DFT results

## orthorhombic Ni₅ErB₂ (Immm)
r2SCAN, quasi-harmonic to first order results
mean linear thermal expansion at 300 K by r2SCAN: 10.11 10⁻⁶/K
mean linear thermal expansion from 300 to 1000 K by r2SCAN: 11.2 10⁻⁶/K
mean Grüneisen parameter at 300 K by r2SCAN: 1.79
thermal pressure coefficient at 300 K by r2SCAN: 5.94 MPa/K

## SrAcCrO4 (I4mm)
r2SCAN, quasi-harmonic to first order results
mean linear thermal expansion at 300 K by r2SCAN: 9.8 10⁻⁶/K
mean linear thermal expansion from 300 to 1000 K by r2SCAN: 11.0 10⁻⁶/K
mean Grüneisen parameter at 300 K by r2SCAN: 1.75
thermal pressure coefficient at 300 K by r2SCAN: 4.30 MPa/K